At the r2SCAN+rVV10 level, MoCl5 adsorbed on a full inhibitor layer of butanoic acid (bound by nPrCOOH + OH* → C4H7O2* + H2O; 4.5 per nm²) on amorphous Al2O3 with 7.2 OH per nm² (1.11 nm² cell) (remark: one patch of a glass that a learned potential made; the slab has a lower form) shows a shortest chlorine–hydrogen distance, from the molecule to an inhibitor of 2.89 Å, a precursor Mo height above the top non-hydrogen atom of the undisturbed layer of 1.2 Å and a net Bader charge of the adsorbed molecule of -0.10 e. At the ωB97M-V/SMD//B3LYP-D4 with no outer waters level, the aqueous conversion of [Zr(H2PO4)(OH)(H2O)6]²⁺ (dodecahedral, singlet, ligand bound by 1 phosphoryl O, protonated at phosphoryl O ×2) to [Zr(H2PO4)(OH)(H2O)5]²⁺ (pentagonal bipyramidal, singlet, ligand bound by 1 phosphoryl O, protonated at phosphoryl O ×2) (balanced by liquid water; ligand, in any protonation state: phosphate) (remark: not checked against measurements) shows a ΔG°(25 °C) of 1.7 kJ/mol. At the RPBE//r2SCAN+rVV10 level, the ligand transfer F* + Hhfac → hfac* + HF, which hands hfac to a top Zr atom (originally bonded to 6 F) on β-ZrF<sub>4</sub>(100) slab (A = 1.54 nm² per surface cell) (remark: not checked against measurements) shows an adsorption energy before reaction (negative if bound) of 0.41 eV, an energy change of reaction, separated reactants to products after desorption of 0.62 eV, a reaction energy before product desorption, relative to the separated reactants of 0.74 eV and a product desorption energy of -0.12 eV. According to r2SCAN+rVV10, a surface C atom (bonded to 3 H, and to C of the adsorbate; 1.6 Å below the adsorbate-free surface's top heavy atom) beside reacted MeCHO (turned into C3H7O (with CH3 from the slab, on Si)) on amorphous SiO<sub>2</sub> surface with Si-CH<sub>3</sub> species at an areal density of 4.1 nm⁻² (areal coverage of 0.69 per square nanometer) (remark: one small patch, and a learned potential made the glass; other products may be lower) has a bonded C–H distance of 1.09 Å and a distance from C to the bonded C atom of the adsorbate of 1.52 Å. At the ωB97M-V//r2SCAN+rVV10 level, SO<sub>2</sub> adsorbed at the bare (-111) face of monoclinic ZrO<sub>2</sub> (coverage 0.75 × 10¹⁴ cm⁻², molecular state) (remark: not checked against measurements) shows an adsorption energy, negative when adsorption is favourable of -2.49 eV. According to RPBE//rev-vdW-DF2, the reaction NH* → H* + N* on Al/Rh-terminated RhAl(110) has an activation energy from the adsorbed reactant of 1.81 eV. At the ωB97M-V/SMD//B3LYP-D4 level, the aqueous cleavage of the Si-O bond of Si(OH)2-O in the ring Si(OH)2O(Si(OH)2O)3 (a cluster model of SiO2) by HF2⁻ (1 M etchant, 3 more waters treated explicitly, associative channel) (remark: this method missed its lab check) shows an electronic energy change on forming the reactant complex from the isolated reactants of -99.7 kJ/mol, a ΔE<sub>elec</sub> of TS1 (Si–F formation, H transfer) vs. separated reactants of -59.7 kJ/mol, an E<sub>el</sub>(INT1, adduct) − E<sub>el</sub>(separated reactants) of -89.9 kJ/mol, an electronic energy of TS2 (H transfer) relative to the separated reactants of -69.0 kJ/mol, an E<sub>el</sub>(INT2, adduct) − E<sub>el</sub>(separated reactants) of -72.6 kJ/mol and an electronic energy of TS3 (H transfer) relative to the separated reactants of -64.5 kJ/mol. At the PBEsol on r2SCAN+rVV10 geometries level, a freestanding (-111)-oriented monoclinic Hf<sub>0.5</sub>Zr<sub>0.5</sub>O<sub>2</sub> (P21/c) thin film with a thickness of 2 cation layers (layered order with Hf and Zr each on every other plane, no surface passivation) (remark: not checked against measurements) shows a γ<sub>surf</sub> (mean of both faces) of 1.1 J/m^2, an energy with respect to the bulk monoclinic (P21/c) phase of 753.8 meV per cation and an abs(E<sub>vac</sub>(top face) − E<sub>vac</sub>(bottom face)) of 0.05 eV.